{"compound": "TaZr3Sc2N6", "space_group": "C2/m, no. 12", "method": "r²SCAN", "unscreened Drude plasma energy [eV]": 5.77, "lowest principal unscreened plasma frequency [eV]": 4.93, "lowest plasmon energy [eV]": 2.97, "transparency bandwidth above the plasmon resonance [eV]": 0.27, "LSPR quality factor −ε′/ε″ (λ = 633 nm)": 5.1, "fraction of incident sunlight absorbed by an opaque specimen [%]": 18}
{"compound": "Hf2ScN3", "space_group": "P-3m1, no. 164", "method": "r²SCAN", "unscreened Drude plasma energy [eV]": 7.09, "lowest principal unscreened plasma frequency [eV]": 6.29, "lowest plasmon energy [eV]": 2.81, "transparency bandwidth above the plasmon resonance [eV]": 0.18, "LSPR quality factor −ε′/ε″ (λ = 633 nm)": 6.7, "fraction of incident sunlight absorbed by an opaque specimen [%]": 18}
{"compound": "AuNi3La2Ge4", "space_group": "P-4m2, no. 115", "method": "r²SCAN", "unscreened Drude plasma energy [eV]": 4.54, "lowest principal unscreened plasma frequency [eV]": 3.80, "lowest plasmon energy [eV]": 15.06, "fraction of incident sunlight absorbed by an opaque specimen [%]": 45, "luminous transmittance of a 10 nm thick film [%]": 31, "hyperbolic window width [eV]": 0.00}
{"compound": "AuPdV", "space_group": "I4mm, no. 107", "method": "r²SCAN", "unscreened Drude plasma energy [eV]": 2.95, "lowest principal unscreened plasma frequency [eV]": 2.85, "fraction of incident sunlight absorbed by an opaque specimen [%]": 38, "luminous transmittance of a 10 nm thick film [%]": 21, "hyperbolic window width [eV]": 0.00, "interband ε2 averaged over 800–2500 nm": 52}
{"compound": "Zn4Sc3Ge2", "space_group": "P-62m, no. 189", "method": "r²SCAN", "unscreened Drude plasma energy [eV]": 2.63, "lowest principal unscreened plasma frequency [eV]": 2.55, "lowest plasmon energy [eV]": 15.03, "fraction of incident sunlight absorbed by an opaque specimen [%]": 48, "luminous transmittance of a 10 nm thick film [%]": 17, "hyperbolic window width [eV]": 0.00}
{"compound": "IrRuFeTi", "space_group": "F-43m, no. 216", "method": "r²SCAN", "unscreened Drude plasma energy [eV]": 3.38, "lowest plasmon energy [eV]": 20.55, "fraction of incident sunlight absorbed by an opaque specimen [%]": 42, "luminous transmittance of a 10 nm thick film [%]": 14, "interband ε2 averaged over 800–2500 nm": 32}
{"compound": "ZnPtMg3", "space_group": "Pmmn, no. 59", "method": "r²SCAN", "unscreened Drude plasma energy [eV]": 6.65, "lowest principal unscreened plasma frequency [eV]": 6.28, "lowest plasmon energy [eV]": 11.40, "LSPR quality factor −ε′/ε″ (λ = 633 nm)": 1.3, "fraction of incident sunlight absorbed by an opaque specimen [%]": 23, "luminous transmittance of a 10 nm thick film [%]": 31}
{"compound": "PbCuDy", "space_group": "P6_3mc, no. 186", "method": "r²SCAN", "unscreened Drude plasma energy [eV]": 2.03, "lowest principal unscreened plasma frequency [eV]": 1.38, "lowest plasmon energy [eV]": 13.38, "fraction of incident sunlight absorbed by an opaque specimen [%]": 48, "luminous transmittance of a 10 nm thick film [%]": 16, "hyperbolic window width [eV]": 0.00}
{"compound": "GaZnHf4C2", "space_group": "P-6m2, no. 187", "method": "r²SCAN", "unscreened Drude plasma energy [eV]": 4.24, "lowest principal unscreened plasma frequency [eV]": 1.89, "lowest plasmon energy [eV]": 16.38, "LSPR quality factor −ε′/ε″ (λ = 633 nm)": 0.07, "fraction of incident sunlight absorbed by an opaque specimen [%]": 47, "luminous transmittance of a 10 nm thick film [%]": 39}
{"compound": "SrNi4Sn6", "space_group": "I-42m", "method": "r²SCAN", "unscreened Drude plasma energy [eV]": 3.73, "lowest principal unscreened plasma frequency [eV]": 3.46, "lowest plasmon energy [eV]": 14.06, "fraction of incident sunlight absorbed by an opaque specimen [%]": 40, "luminous transmittance of a 10 nm thick film [%]": 20, "hyperbolic window width [eV]": 0.00}
{"compound": "La2Mg", "space_group": "I4/mmm", "method": "r²SCAN", "unscreened Drude plasma energy [eV]": 3.49, "lowest plasmon energy [eV]": 10.33, "LSPR quality factor −ε′/ε″ (λ = 633 nm)": 0.36, "fraction of incident sunlight absorbed by an opaque specimen [%]": 36, "luminous transmittance of a 10 nm thick film [%]": 23, "hyperbolic window width [eV]": 0.00}
{"compound": "Ir2Sr3As4", "space_group": "C2/m, no. 12", "method": "r²SCAN", "unscreened Drude plasma energy [eV]": 2.72, "lowest principal unscreened plasma frequency [eV]": 1.46, "lowest plasmon energy [eV]": 14.94, "LSPR quality factor −ε′/ε″ (λ = 633 nm)": 0.03, "fraction of incident sunlight absorbed by an opaque specimen [%]": 55, "luminous transmittance of a 10 nm thick film [%]": 44}
{"compound": "Y3ScAl4", "space_group": "P4/mmm", "method": "r²SCAN", "unscreened Drude plasma energy [eV]": 3.36, "lowest principal unscreened plasma frequency [eV]": 2.71, "lowest plasmon energy [eV]": 13.84, "LSPR quality factor −ε′/ε″ (λ = 633 nm)": 0.03, "fraction of incident sunlight absorbed by an opaque specimen [%]": 42, "luminous transmittance of a 10 nm thick film [%]": 17}
{"compound": "CaTiPt2Zn", "space_group": "I-4m2", "method": "r²SCAN", "unscreened Drude plasma energy [eV]": 3.15, "lowest principal unscreened plasma frequency [eV]": 2.90, "lowest plasmon energy [eV]": 10.93, "fraction of incident sunlight absorbed by an opaque specimen [%]": 49, "luminous transmittance of a 10 nm thick film [%]": 30, "hyperbolic window width [eV]": 0.00}
{"compound": "AuCu6Pt5", "space_group": "Cmmm, no. 65", "method": "r²SCAN", "unscreened Drude plasma energy [eV]": 6.04, "lowest principal unscreened plasma frequency [eV]": 5.36, "LSPR quality factor −ε′/ε″ (λ = 633 nm)": 0.58, "fraction of incident sunlight absorbed by an opaque specimen [%]": 32, "luminous transmittance of a 10 nm thick film [%]": 27, "hyperbolic window width [eV]": 0.00}
{"compound": "Ga2YSi", "space_group": "P4/mmm, no. 123", "method": "r²SCAN", "unscreened Drude plasma energy [eV]": 7.51, "lowest principal unscreened plasma frequency [eV]": 7.37, "lowest plasmon energy [eV]": 14.90, "LSPR quality factor −ε′/ε″ (λ = 633 nm)": 0.47, "fraction of incident sunlight absorbed by an opaque specimen [%]": 24, "luminous transmittance of a 10 nm thick film [%]": 15}
{"compound": "Zn2GaAl9", "space_group": "P4/mmm", "method": "r²SCAN", "unscreened Drude plasma energy [eV]": 11.05, "lowest principal unscreened plasma frequency [eV]": 10.80, "lowest plasmon energy [eV]": 15.48, "LSPR quality factor −ε′/ε″ (λ = 633 nm)": 1.2, "fraction of incident sunlight absorbed by an opaque specimen [%]": 10, "luminous transmittance of a 10 nm thick film [%]": 7}
{"compound": "Pd4PtCu5", "space_group": "P4/mmm", "method": "r²SCAN", "unscreened Drude plasma energy [eV]": 5.78, "lowest principal unscreened plasma frequency [eV]": 5.46, "LSPR quality factor −ε′/ε″ (λ = 633 nm)": 0.40, "fraction of incident sunlight absorbed by an opaque specimen [%]": 35, "luminous transmittance of a 10 nm thick film [%]": 25, "hyperbolic window width [eV]": 0.00}
{"compound": "TaVMo2B4", "space_group": "Amm2", "method": "r²SCAN", "unscreened Drude plasma energy [eV]": 5.31, "lowest principal unscreened plasma frequency [eV]": 4.94, "LSPR quality factor −ε′/ε″ (λ = 633 nm)": 0.03, "fraction of incident sunlight absorbed by an opaque specimen [%]": 41, "luminous transmittance of a 10 nm thick film [%]": 25, "hyperbolic window width [eV]": 0.00}
{"compound": "Hf2ScTe4", "space_group": "C2/m, no. 12", "method": "r2SCAN+rVV10", "unscreened Drude plasma energy [eV]": 2.43, "lowest principal unscreened plasma frequency [eV]": 1.44, "lowest plasmon energy [eV]": 17.71, "fraction of incident sunlight absorbed by an opaque specimen [%]": 63, "luminous transmittance of a 10 nm thick film [%]": 47, "hyperbolic window width [eV]": 0.00}
{"compound": "IrAu2Zn8", "space_group": "Immm", "method": "r²SCAN", "unscreened Drude plasma energy [eV]": 5.57, "lowest principal unscreened plasma frequency [eV]": 4.11, "lowest plasmon energy [eV]": 12.92, "LSPR quality factor −ε′/ε″ (λ = 633 nm)": 0.51, "fraction of incident sunlight absorbed by an opaque specimen [%]": 33, "luminous transmittance of a 10 nm thick film [%]": 26}
{"compound": "La3CaN", "space_group": "Pm-3m, no. 221", "method": "r2SCAN+rVV10", "unscreened Drude plasma energy [eV]": 4.16, "lowest plasmon energy [eV]": 10.33, "LSPR quality factor −ε′/ε″ (λ = 633 nm)": 0.67, "fraction of incident sunlight absorbed by an opaque specimen [%]": 41, "luminous transmittance of a 10 nm thick film [%]": 38, "interband ε2 averaged over 800–2500 nm": 19}
{"compound": "Mo2V", "space_group": "C2/m, no. 12", "method": "r²SCAN", "unscreened Drude plasma energy [eV]": 6.69, "lowest principal unscreened plasma frequency [eV]": 6.38, "lowest plasmon energy [eV]": 11.15, "LSPR quality factor −ε′/ε″ (λ = 633 nm)": 0.01, "fraction of incident sunlight absorbed by an opaque specimen [%]": 34, "luminous transmittance of a 10 nm thick film [%]": 14}
{"compound": "Zn2Ta3N", "space_group": "P4_132, no. 213", "method": "r²SCAN", "unscreened Drude plasma energy [eV]": 1.83, "lowest plasmon energy [eV]": 18.81, "fraction of incident sunlight absorbed by an opaque specimen [%]": 45, "luminous transmittance of a 10 nm thick film [%]": 19, "interband ε2 averaged over 800–2500 nm": 35}